[SevenNet-l3i5 (machine-learned potential)] Cd4Si3GeP4As4 [#1]: energy of formation = -0.16 eV/atom
[HSE06+BSE] MoTe2 [P-6m2], sheet, 1 layer: binding energy of the lowest direct exciton = 0.402 eV, energy of the lowest bright exciton = 1.089 eV
[HSE06] (010) In2PSb surface [#8], film 10.9 angstroms in thickness: mean distance to the nearest neighbour = 2.611 Å, distance between the film's outermost nuclei = 9.609 Å, shortest distance between two atoms = 2.507 Å
[HSE06] Ag2Se (silver(I) selenide) [#62]: theoretical band gap = 0.31 eV; vs expt.: Ag2Se (β): band gap = 0.07 eV
[TM] NaZrS2 [#166] (remark: doubtful: it includes the strain energy of another functional's geometry): energy of formation = -1.63 eV/atom
[PBEsol] Ru2CuAl3 [#129], neutral interstitial carbon, supercell size: 24 atoms: density of states within about 0.4 eV of the Fermi level = 0.385 states/eV per atom
[PBE0-1/3] CaIn2O4 (calcium indate) [#63]: volume = 12.5 Å³/atom
[TASK] Al5NP3As [#44] (remark: doubtful): mean electron mass = 0.47 m_e
[r2SCAN] InGa2Al5N8 [#25], neutral antisite gallium on the aluminum sublattice (site 4 of 4), supercell size: 32 atoms: mean outward shift of the defect site's first shell of neighbours = 0.037 Å, largest shift of a host atom = 0.043 Å
[r2SCAN] Mg2MnCl6 [#12], freestanding sheet, 2-layer stack: hole mass (harmonic mean over directions) = 1.428 m_e, largest spin moment on one atom = 4.562 μB
[PBEsol] Si5C3 [#121], neutral antisite carbon on the silicon sublattice (4-fold site), carbon-rich, 32 atoms/cell: defect formation energy = -1.28 eV
[r2SCAN] TaRu2RhAl2 [#99], neutral tantalum vacancy defect (8-fold site), supercell size: 48 atoms: mean outward shift of the defect site's first shell of neighbours = -0.026 Å, largest shift of a host atom = 0.129 Å
[r2SCAN] La2Zr2BiSb [#42]: bulk modulus = 71 GPa
[PBEsol] GeSi3C3Sn [#6], antimony on the tin site, 1 in every 4 substituted: substitution energy = 1.11 eV
[LDA] Ta5S8 [#12], freestanding sheet, 1 ML: work function = 6.00 eV
[r2SCAN+SOC] Pt2Ag3 [#10], neutral silver vacancy defect (site 3 of 3), platinum-rich, 30 atoms/cell (remark: doubtful: it includes the strain energy of another functional's geometry): defect formation energy = 0.99 eV
[PBEsol+DMFT] Ti8Si2CN3 [#8]: theoretical band gap = 0.00 eV
[PET-OMat-S (machine-learned potential)] Pb3Si3C4Ge2 [Cm]: volume = 18.1 Å³/atom
[MACE-MPA-0 (machine-learned potential)] HfTaMn2 [P4/mmm]: shear modulus (Hill average) = 103.2 GPa, Young's modulus (Hill average) = 264.9 GPa, elastic constant C11 = 377.6 GPa, elastic constant C12 = 120.8 GPa, elastic constant C13 = 120.5 GPa, elastic constant C33 = 363.2 GPa
[Stillinger-Weber (force field)] (100) CdZn2S3 surface [#44], film 9.7 angstroms in thickness: surface energy = 1.08 J/m2
[vdW-DF] Fe5Co3PdNi [P4mm], (110) surface, 5.7 Å film: net moment = 2.03 μB/atom
[PET-MAD-S 1.6 (machine-learned potential)] Ti3AuAl2 [#65]: energy of formation = -0.48 eV/atom
[HSE06] (101) Co5Ga4Al surface [#123], film 5.6 angstroms in thickness (remark: doubtful: it includes the strain energy of another functional's geometry): surface energy = 1.36 J/m2
[PBEsol] CsCrSe2 [#166]: largest spin moment on one atom = 3.003 μB
[r2SCAN+D4] (010) Cs2Cd2OSe2 surface [#12], film 6.5 angstroms in thickness: electron affinity = 2.44 eV
[SevenNet-0 (machine-learned potential)] Rb2SrSnTe4 [#121]: energy of formation = -0.95 eV/atom
[PET-OMat-S (machine-learned potential)] LaYRu4 [#216], cobalt on the ruthenium site, 1 in every 16 substituted: substitution energy = -0.03 eV
[LDA] Y2Ni3ZnGe4 [#115]: density of states within about 0.4 eV of the Fermi level = 0.417 states/eV per atom
[r2SCAN] Sc6Ru3Ir2 [#71]: volume = 17.7 Å³/atom
[HISS] (100) Fe2Pt2Pd5 surface [#12], film 8.2 angstroms in thickness (remark: doubtful: it includes the strain energy of another functional's geometry): surface energy = 1.46 J/m2
[HSE06] (11-20) Zr2Mo2C3 surface [#160], film 6.3 angstroms in thickness: density of states within about 0.2 eV of the Fermi level = 0.451 states/eV per atom
[HISS+SOC] K2CaBr4, (100) film, about 12 Å thick (on the ordered crystal's own axes), with Cl for the outermost Br: theoretical band gap = 5.79 eV